DFT results

compound; symmetry; case; method; remark; largest spin moment on one atom [μB]
SbSiV; P4/nmm, No. 129; (100) face, 3.5 Å thick; HSE12s; -; 2.201
FeLa2O6Zn; R-3, No. 148; -; HISS; -; 2.080
Ge2LaMn3; P6_3/mmc, No. 194; Cu-on-Mn substitution (7-fold site), 4.17% Cu-doped; r2SCAN+rVV10; -; 3.756
KH2MnPO5; Pmn21; (100) surface, 11.3 Å film; HSE06; not the ground state; 4.603
Sr3MnN3; P63/m; (0001) surface, 13.0 Å film; HSE06; -; 1.771
Cl6CrLa; Fm-3m, No. 225; -; PBEsol+U; -; 2.974
VO2; Cmcm; (110) surface, 4.7 Å film; HSE06; -; 1.601
CrSCl; Pmmn; sheet, 2 layers; vdW-DF; -; 3.098
B4CrFe2Mg; Pmmm, No. 47; N-on-B substitution (3-fold site), 1-in-16 replacement; r2SCAN+rVV10; -; 2.045
Ba2IrBiO6; P-1; -; HSEsol; doubtful; 1.023
ordered Ga0.5Al0.5As; P3m1, No. 156; neutral Ga vacancy defect (site 1 of 3), supercell size: 48 atoms; PBEsol+D3(BJ); -; 0.179
Ba3PtSr; R-3m, No. 166; Eu-on-Sr substitution, 1-in-7 replacement; r²SCAN; doubtful: differences from other cells or methods may come from unequal k-meshes, smearings or other settings; 6.721
Br2Cl4OsRb2; I4/mmm, No. 139; (100) face, 10.7 Å thick; r²SCAN; -; 1.580
PuOBr; P4/nmm; (100) surface, 10.1 Å film; HSEsol; -; 4.348
F4FeMg; C2/c, No. 15; (001) face, 5.3 Å thick; BEEF-vdW; -; 3.703
Cr5Se2Te6; C2/m, No. 12; -; HISS; -; 3.510